| Formula | System | Theory | Remark | Defect energy offset between the two domains, magnitude [eV] |
|---|---|---|---|---|
| La substituting for Hf at the 180° domain wall on (010) in ferroelectric orthorhombic (Pca2_1) HfO2 | with the tetragonal pattern kept and the polar layers in register, at -1% biaxial strain across the polar axis, charge -1, defect at (0, 0, 0) of the non-polar parent's cell, one defect per 53 Å² of wall | r2SCAN+rVV10 | not checked against measurements; uncorrected for its images' field, which can attract the wall | 0.000 |
| vacancy of O at the head-to-tail 90° domain wall on (011) in polar orthorhombic (Pca21) HfO2 | a twin that exchanges b and c, by the operation (a,c,b), charge 0, defect at (0.25, 0.75, 0.75) of the non-polar parent's cell, 3-fold O site, one defect per 74 Å² of wall | r2SCAN on r2SCAN+rVV10 geometries | not checked against measurements | 0.001 |
| Y_Hf–V_O pair at the 180° domain wall lying in the (010) plane of the polar o-phase (Pca2₁) of Hf0.5Zr0.5O2 | with the tetragonal pattern reversed and the polar layers in register, which is locally Pbca, cations ordered in planes that alternate along c, charge +1, defect at (0, 0, 0) and (0.25, -0.25, -0.25) of the non-polar parent's cell, 3-fold O site, one defect per 53 Å² of wall | PBEsol on r2SCAN+rVV10 geometries | not checked against measurements; the defect partly reverses its neighbours; the defect changes its form as the wall passes; the defect's form is only metastable; uncorrected for its images' field, which can attract the wall | 0.103 |
| Al_Hf–V_O pair at the 180° domain wall lying in the (010) plane of the polar o-phase (Pca2₁) of Hf0.5Zr0.5O2 | with the tetragonal pattern reversed and the polar layers in register, which is locally Pbca, cations ordered in planes that alternate along c, charge +1, defect at (0, 0, 0) and (-0.25, -0.25, -0.25) of the non-polar parent's cell, 3-fold O site, one defect per 53 Å² of wall | LDA on r2SCAN+rVV10 geometries | not checked against measurements; the defect partly reverses its neighbours; the defect changes its form as the wall passes; the defect's form is only metastable; uncorrected for its images' field, which can attract the wall | 0.292 |
| Si substituting for Hf at the 180° domain wall on (010) in ferroelectric orthorhombic (Pca2_1) Hf0.5Zr0.5O2 | with the tetragonal pattern kept and the polar layers in register, cations ordered in planes that alternate along c, at +1% biaxial strain across the polar axis, charge 0, defect at (0, 0, 0) of the non-polar parent's cell, one defect per 53 Å² of wall | PBEsol on r2SCAN+rVV10 geometries | not checked against measurements; the defect partly reverses its neighbours | 0.001 |